Ca(H2SO4)2(HSO4)2 [P-1] / r2SCAN+rVV10 / rms displacement at 298 K (S, a) 0.146 Å / rms displacement at 298 K (S, b) 0.122 Å / rms displacement at 298 K (S, c) 0.159 Å / rms displacement at 298 K (O, a) 0.182 Å / rms displacement at 298 K (O, b) 0.165 Å / rms displacement at 298 K (O, c) 0.191 Å
GdCrO4 [I4122] / r2SCAN+U / rms displacement at 298 K (Gd, c) 0.062 Å / rms displacement at 298 K (Gd, perpendicular to c) 0.074 Å / rms displacement at 298 K (Cr, c) 0.058 Å / rms displacement at 298 K (Cr, perpendicular to c) 0.073 Å / rms displacement at 298 K (O, c) 0.085 Å / rms displacement at 298 K (O, perpendicular to c) 0.104 Å
HgIn4P4S [R3m] / r2SCAN+rVV10 / rms displacement at 298 K (S, c) 0.109 Å / rms displacement at 298 K (S, perpendicular to c) 0.128 Å
ordered AgIn0.5Ga0.5TeSe [C2] / r2SCAN+rVV10 / rms displacement at 298 K (Ag, a) 0.190 Å / rms displacement at 298 K (Ag, b) 0.190 Å / rms displacement at 298 K (Ag, c) 0.212 Å / rms displacement at 298 K (In, a) 0.139 Å / rms displacement at 298 K (In, b) 0.128 Å / rms displacement at 298 K (In, c) 0.136 Å
Ti3GeO8 [C222] / r2SCAN meta-GGA / rms displacement at 298 K (O, a) 0.081 Å / rms displacement at 298 K (O, b) 0.068 Å / rms displacement at 298 K (O, c) 0.081 Å
Cu2GeS3 [Imm2] / r2SCAN meta-GGA / rms displacement at 298 K (S, a) 0.094 Å / rms displacement at 298 K (S, b) 0.088 Å / rms displacement at 298 K (S, c) 0.090 Å
hexagonal K2MnF6 / r2SCAN+U / rms displacement at 298 K (K, c) 0.146 Å / rms displacement at 298 K (K, perpendicular to c) 0.135 Å / rms displacement at 298 K (Mn, c) 0.112 Å / rms displacement at 298 K (Mn, perpendicular to c) 0.104 Å / rms displacement at 298 K (F, c) 0.153 Å / rms displacement at 298 K (F, perpendicular to c) 0.146 Å
AgCuSb2Se4 [C2] / r2SCAN+rVV10 / rms displacement at 298 K (Sb, a) 0.126 Å / rms displacement at 298 K (Sb, b) 0.129 Å / rms displacement at 298 K (Sb, c) 0.121 Å / rms displacement at 298 K (Se, a) 0.111 Å / rms displacement at 298 K (Se, b) 0.136 Å / rms displacement at 298 K (Se, c) 0.120 Å